Simulation summary

formula; symmetry; system; theory; result
Lu5Cu3O12; Pc, No. 7; -; r2SCAN+U; "shear elastic modulus 66 GPa; E 173 GPa"
chalcopyrite LiInSe2; I-42d, No. 122; -; HSE06; V/N 26.3 A^3/atom
MnAs2; Pnnm, No. 58; -; r²SCAN; "maximum local magnetic moment 3.26 μ_B; μ0M 0.00 T; absolute spin polarisation at the Fermi level 0.00 %; energy of the lowest non-ferromagnetic order relative to the ferromagnetic state -34 meV per magnetic atom"
NiPd2Cu; P4/mmm, No. 123; -; r²SCAN; "maximum local magnetic moment 1.04 μ_B; μ0M 0.31 T; absolute spin polarisation at the Fermi level 63 %; energy of the lowest non-ferromagnetic order relative to the ferromagnetic state 6 meV per magnetic atom"
Cr2Sn2S5; P1, No. 1; -; r2SCAN+rVV10; "D_calc 4.43 g/cm^3; energy above the lowest-energy combination of other phases 29 meV per atom; cohesive energy 4.10 eV per atom"
Al5BiP4; Pmm2; -; r2SCAN+rVV10; V/N 21.4 A^3/atom
FeCuSb; R3m, No. 160; double counting: fixed, bands: r2scan, kelvin: 600; r2SCAN+DMFT at 600 K with a fixed double counting, paramagnetic; "DMFT gap in the paramagnetic phase 0.0 eV; max. long-lived local moment mz (DMFT, PM phase) 2.60 μ_B; largest single-axis instantaneous local moment from dynamical mean-field theory 2.76 μ_B"
Zn2OTe; Pna21, No. 33; -; r2SCAN+rVV10; "D_calc 6.24 g/cm^3; energy above the lowest-energy combination of other phases 143 meV per atom; cohesive energy 3.14 eV per atom"